DFT results

crystal & symmetry & case & method & result & measured \\
\hline
InAl3As4 & P-43m & - & DFT-r2SCAN & density 4.26 g/cm³; energy above competing phases 11 meV/atom; cohesive energy 3.64 eV/atom & - \\
L12 ZrIr$_{3}$ & Pm$\bar{3}$m & - & DFT-r2SCAN & density 17.92 g/cm³; energy above competing phases -129 meV/atom; cohesive energy 7.57 eV/atom; states at Fermi level 0.63 per eV per atom & - \\
Ti$_{8}$C$_{3}$N$_{2}$ & R$\bar{3}$m & - & DFT-r2SCAN & density 4.78 g/cm³; energy above competing phases 16 meV/atom; cohesive energy 6.55 eV/atom; states at Fermi level 0.49 per eV per atom & - \\
ZrTa$_{2}$C$_{3}$ (zirconium tantalum carbide) & P$\bar{3}$m1 & - & DFT-r2SCAN & density 11.59 g/cm³; energy above competing phases 0 meV/atom; cohesive energy 8.24 eV/atom; states at Fermi level 0.27 per eV per atom & - \\
Pd-Cu compound PdCu$_{4}$ & P4$_{2}$/m & - & DFT-r2SCAN & density 9.80 g/cm³; energy above competing phases 14 meV/atom; cohesive energy 4.00 eV/atom; states at Fermi level 0.30 per eV per atom & - \\
K$_{2}$NiO$_{2}$ (potassium nickel oxide) & I4/mmm & - & r2SCAN+U & density 2.85 g/cm³; energy above competing phases -27 meV/atom & - \\
chalcopyrite AgGaTe$_{2}$ & - & - & DFT-r2SCAN & density 5.85 g/cm³; energy above competing phases -40 meV/atom; cohesive energy 2.90 eV/atom & density = 6.08 g/cm³ (chalcopyrite, 298 K), cohesive energy = 2.81 eV per atom (mass spectrometry) \\
MnWO4 & P2/c & - & DFT-r2SCAN & density 7.35 g/cm³; energy above competing phases -89 meV/atom; cohesive energy 6.06 eV/atom & density = 7 g/cm³ (huebnerite) \\
perovskite LaRhO$_{3}$ & - & - & DFT-r2SCAN & density 7.68 g/cm³; cohesive energy 5.96 eV/atom & density = 7.866 g/cm³ (perovskite, from unit-cell volume) \\
TiIrSb (titanium iridium antimonide) & P4/nmm & - & DFT-r2SCAN & density 11.23 g/cm³; cohesive energy 5.32 eV/atom; states at Fermi level 0.221 per eV per atom & - \\
half-Heusler ZrRhBi & - & - & DFT-r2SCAN & density 10.19 g/cm³; energy above competing phases -235 meV/atom; cohesive energy 5.31 eV/atom & - \\
Bi$_{2}$Ga$_{4}$O$_{9}$ (bismuth gallium oxide) & Pbam & - & r2SCAN+rVV10 & density 7.24 g/cm³; energy above competing phases -17 meV/atom; cohesive energy 4.75 eV/atom & - \\
BaNi$_{2}$Sb$_{4}$ (barium nickel antimonide) & Fddd & - & DFT-r2SCAN & density 6.41 g/cm³; energy above competing phases 155 meV/atom; cohesive energy 3.45 eV/atom; states at Fermi level 0.50 per eV per atom & - \\
La$_{3}$CoSi$_{2}$ (lanthanum cobalt silicide) & Pnma & - & DFT-r2SCAN & density 5.78 g/cm³; energy above competing phases 29 meV/atom; cohesive energy 4.90 eV/atom; states at Fermi level 0.37 per eV per atom & - \\
β-Mg$_{3}$As$_{2}$ & - & - & DFT-r2SCAN & density 3.49 g/cm³; energy above competing phases 31 meV/atom; cohesive energy 2.94 eV/atom & Mg3As2 (cubic, Ia-3): density = 3.148 g/cm³ (298 K) \\
C1b MnNiSb & - & - & DFT-r2SCAN & density 7.64 g/cm³; energy above competing phases -119 meV/atom; cohesive energy 3.84 eV/atom; states at Fermi level 0.29 per eV per atom & density = 7530 kg/m³ (C1_b half-Heusler) \\
Nd-Mn-Ga compound Nd$_{2}$MnGa$_{6}$ & Fm$\bar{3}$m & - & DFT-r2SCAN & density 7.22 g/cm³; energy above competing phases -10 meV/atom; states at Fermi level 0.26 per eV per atom & - \\
OsO$_{2}$ (osmium oxide) & P4$_{2}$/mnm & - & DFT-r2SCAN & density 11.59 g/cm³; energy above competing phases -33 meV/atom; cohesive energy 5.65 eV/atom; states at Fermi level 0.35 per eV per atom & density = 11.37 g/cm³ (294.55 K, brown form), cohesive energy = 5.47 eV per atom (heats of formation) \\
Al3BC3 & P63/mmc & - & DFT-r2SCAN & density 2.67 g/cm³; energy above competing phases 6 meV/atom; cohesive energy 5.90 eV/atom & Al3BC3 (phase not stated): density = 2.58 g/cm³ (ceramic) \\
Fe$_{3}$(SO$_{4}$)$_{4}$·2H$_{2}$O & P2$_{1}$/c & - & r2SCAN+U & density 3.14 g/cm³; energy above competing phases 4 meV/atom & - \\
SmVSb$_{3}$ (samarium vanadium antimonide) & Pbcm & spin-unpolarized & DFT-r2SCAN & density 7.71 g/cm³; states at Fermi level 0.53 per eV per atom & - \\
(ClOF$_{2}$)(AsF$_{6}$) & Pna2$_{1}$ & - & r2SCAN+rVV10 & density 3.18 g/cm³; energy above competing phases -30 meV/atom; cohesive energy 2.88 eV/atom & - \\
YScS$_{2}$ (yttrium scandium sulfide) & R$\bar{3}$m & - & DFT-r2SCAN & density 4.24 g/cm³; energy above competing phases 20 meV/atom; states at Fermi level 0.49 per eV per atom & - \\
Gd-Mg-Sn compound GdMgSn & I4/mmm & - & DFT-r2SCAN & density 6.38 g/cm³; energy above competing phases -57 meV/atom; cohesive energy 3.65 eV/atom; states at Fermi level 0.33 per eV per atom & - \\
Ca-Pt-In compound CaPt$_{2}$In$_{7}$ & I4/mmm & - & r2SCAN+rVV10 & density 8.99 g/cm³; energy above competing phases 0 meV/atom; cohesive energy 3.83 eV/atom; states at Fermi level 0.30 per eV per atom & - \\
Mn$_{2}$GeO$_{4}$ & Pbam & - & r2SCAN+U & density 5.66 g/cm³; energy above competing phases 17 meV/atom & density = 5.69 g/cm³ (δ, Sr2PbO4 type, powder, X-ray density) \\
Li-Ca-Ga compound Li$_{2}$Ca$_{3}$Ga$_{9}$ & Immm & - & DFT-r2SCAN & density 4.76 g/cm³; energy above competing phases 6 meV/atom; cohesive energy 3.00 eV/atom; states at Fermi level 0.23 per eV per atom & - \\
half-Heusler ScAuSn & - & - & DFT-r2SCAN & density 8.87 g/cm³; energy above competing phases -165 meV/atom; cohesive energy 4.39 eV/atom & - \\
Heusler Ni$_{2}$TaGa & - & - & DFT-r2SCAN & density 11.77 g/cm³; energy above competing phases 37 meV/atom; cohesive energy 5.39 eV/atom; states at Fermi level 0.48 per eV per atom & - \\
Ba$_{2}$HOI & Cmme & - & r2SCAN+rVV10 & density 4.96 g/cm³; energy above competing phases -36 meV/atom; cohesive energy 4.28 eV/atom & - \\
Gd$_{2}$Cu(SO$_{4}$)$_{2}$(TeO$_{3}$)$_{2}$ & P$\bar{1}$ & - & r2SCAN+U & density 5.34 g/cm³; energy above competing phases -20 meV/atom & - \\
La-Co-Al compound LaCoAl$_{4}$ & Cmcm & - & DFT-r2SCAN & density 4.61 g/cm³; energy above competing phases 51 meV/atom; cohesive energy 4.29 eV/atom; states at Fermi level 0.37 per eV per atom & LaCoAl4 (orthorhombic, Pmma): density = 4.61 g/cm³ \\